PBEsol ΔSCF on HSE06 geometries run on amorphous SiO2 on rutile SnO2(101), Sn atom (bonded to 6 O at 2.05 to 2.08 Å; 6.5 Å into the rutile SnO2 from the interface) in a stack (remark: atoms' shifts narrowly missed their lab check; one small model of the interface) finished: core-level Sn 3d binding-energy shift (relative to the mean line inside the rutile SnO2) = 0.00 eV, initial-state part of the Sn 3d shift (relative to the mean line inside the rutile SnO2) = 0.01 eV, final-state (screening) part of the Sn 3d shift (relative to the mean line inside the rutile SnO2) = -0.01 eV
HSE06 ΔSCF on r2SCAN geometries run on rutile SnO2, nitrogen-fluorine pair (N_O–F_O), charge 0, atom: Sn with 1 N at 2.00 Å, 4 O at 2.03 to 2.08 Å and 1 F at 2.27 Å, 2.0 Å from the defect (remark: such values missed their lab check, which had only other elements) finished: core-level Sn 3d binding-energy shift (relative to the perfect crystal) = -0.13 eV
PBEsol ΔSCF on r2SCAN geometries run on alpha-SnO (space group P4/nmm), oxygen vacancy, charge +2, atom: Sn with 3 O at 2.12 to 2.18 Å, 2.4 Å from the defect (remark: such values missed their lab check, which had only other elements; less sure, as charge may have moved towards the hole) finished: core-level Sn 3d binding-energy shift (relative to the perfect crystal) = 0.36 eV
HSE06 ΔSCF on r2SCAN geometries run on alpha-quartz SiO2, hydrogen-tin pair (H_i–Sn_Si), charge -1, atom: Sn with 3 O at 2.04 to 2.08 Å, part of the defect (remark: such values missed their lab check, which had only other elements) finished: core-level Sn 3d binding-energy shift (relative to Sn on Si's site at charge 0) = -3.05 eV
r2SCAN ΔSCF on HSE06+D3(BJ) geometries run on amorphous Al2O3 on SnO(001), Sn atom (bonded to 4 O at 2.17 to 2.25 Å; 6.5 Å into the SnO from the interface) in a stack (remark: atoms' shifts narrowly missed their lab check; one small model of the interface) finished: core-level Sn 3d binding-energy shift (relative to the mean line inside the SnO) = -0.02 eV
r2SCAN ΔSCF run on zinc-blende Si0.5Ge0.5, fluorine-tin pair (F_i–Sn_Ge), an ordered alloy, charge -1, atom: Sn with 4 Si at 2.55 to 2.63 Å, part of the defect (remark: such values missed their lab check, which had only other elements; the reference defect: metastable, as the same atoms form a lower defect; one k-point can split like atoms by about 0.3 eV) finished: core-level Sn 3d binding-energy shift (relative to Sn on Ge's site at charge 0) = -0.58 eV, initial-state part of the Sn 3d shift (relative to Sn on Ge's site at charge 0) = -0.54 eV, final-state (screening) part of the Sn 3d shift (relative to Sn on Ge's site at charge 0) = -0.04 eV
PBEsol ΔSCF on r2SCAN geometries run on Si, hydrogen-tin pair (H_i–Sn_Si), charge +1, atom: Sn with 1 H at 1.85 Å and 3 Si at 2.50 to 2.52 Å, part of the defect (remark: such values missed their lab check, which had only other elements; one k-point can split like atoms by about 0.3 eV) finished: core-level Sn 3d binding-energy shift (relative to Sn on Si's site at charge 0) = 0.92 eV
r2SCAN ΔSCF run on m-HfO2, oxygen-tin pair (O_i–Sn_Hf), charge 0, on the O site with 3 Hf at 2.04 to 2.14 Å, atom: Sn with 7 O at 2.04 to 2.23 Å, part of the defect (remark: such values missed their lab check, which had only other elements) finished: core-level Sn 3d binding-energy shift (relative to Sn on Hf's site at charge 0) = 0.17 eV, initial-state part of the Sn 3d shift (relative to Sn on Hf's site at charge 0) = 0.19 eV, final-state (screening) part of the Sn 3d shift (relative to Sn on Hf's site at charge 0) = -0.02 eV
HSE06 ΔSCF on r2SCAN geometries run on bixbyite Y2O3, tin atom occupying an yttrium lattice site, charge -1, on the Y site with 6 O at 2.28 Å, atom: Sn with 6 O at 2.37 to 2.55 Å, part of the defect (remark: such values missed their lab check, which had only other elements) finished: core-level Sn 3d binding-energy shift (relative to Sn on Y's site at charge +1) = -1.43 eV
PBEsol ΔSCF on r2SCAN geometries run on indium gallium zinc oxide (InGaZnO4) (space group P2/m), tin-lithium pair (Sn_Ga–Li_Zn), Ga and Zn ordered in rows, charge 0, atom: Sn with 5 O at 1.97 to 2.08 Å, part of the defect (remark: such values missed their lab check, which had only other elements) finished: core-level Sn 3d binding-energy shift (relative to Sn on Ga's site at charge +1) = -0.45 eV
HSE06 ΔSCF on r2SCAN geometries run on hexagonal La2O3, tin atom occupying a lanthanum lattice site, charge -1, atom: Sn with 4 O at 2.19 to 2.30 Å, part of the defect (remark: such values missed their lab check, which had only other elements) finished: core-level Sn 3d binding-energy shift (relative to Sn on La's site at charge +1) = -0.82 eV
HSE06 ΔSCF on r2SCAN geometries run on bixbyite In2O3, oxygen-tin pair (O_i–Sn_In), charge -1, on the In site with 6 O at 2.13 to 2.23 Å, atom: Sn with 7 O at 2.06 to 2.30 Å, part of the defect (remark: such values missed their lab check, which had only other elements) finished: core-level Sn 3d binding-energy shift (relative to Sn on In's site at charge +1) = -0.90 eV